Calculated properties

Task: estimate the DFT (PBEsol) result for cubic CsO4Br [F-43m].
Answer: mean electron effective mass 0.70 m_e

Q: What does TASK give for rhombohedral LiSiNO [R3m]?
A: The mean electron effective mass is 0.47 m_e.

Task: estimate the r2SCAN meta-GGA result for triclinic GaB4As2P2Sb [P1] (remark: doubtful).
Answer: mean electron effective mass 0.30 m_e

Task: estimate the DFT (PBEsol) result for rhombohedral Ti2Pt2GePb [R3m].
Answer: mean electron effective mass 0.67 m_e

Q: What does TASK give for trigonal RbIrSe2 [P-3m1]?
A: The mean electron effective mass is 0.45 m_e.

Task: estimate the SCAN result for hexagonal PbCdSSe [P63mc].
Answer: mean electron effective mass 0.50 m_e

Q: What does EV93 give for In3GaTeSe3 [Pm] (remark: doubtful)?
A: The mean electron effective mass is 0.30 m_e.

Q: What does r2SCAN meta-GGA give for orthorhombic Ba3CaSe4 [Cmmm] (remark: doubtful)?
A: The mean electron effective mass is 0.43 m_e.

Q: What does r2SCAN meta-GGA give for rhombohedral MgCN2 [R-3m] (at 8 gigapascals)?
A: The mean electron effective mass is 0.95 m_e.

Q: What does r2SCAN meta-GGA give for SnGe2SiO8 [Immm]?
A: The mean electron effective mass is 0.28 m_e.

Q: What does DFT-LDA give for Bi2S2Se [R3m] (remark: doubtful: the gap is so narrow that the bands may be inverted)?
A: The mean electron effective mass is 0.24 m_e.

Q: What does PBEsol+D3(BJ) give for trigonal CaZn7O8 [P3m1]?
A: The mean electron effective mass is 0.19 m_e.

Task: estimate the WC result for ZnGePAs [Cc] (remark: doubtful).
Answer: mean electron effective mass 0.06 m_e

Q: What does vdW-DF3-opt1 give for MgCdPt2O6 [R3]?
A: The mean electron effective mass is 1.44 m_e.

Task: estimate the r2SCAN+D4 result for Ca2Al3InO8 [Pm].
Answer: mean electron effective mass 0.45 m_e

Task: estimate the TASK result for orthorhombic MgGeZn2S4 [Pmm2] (remark: doubtful).
Answer: mean electron effective mass 0.54 m_e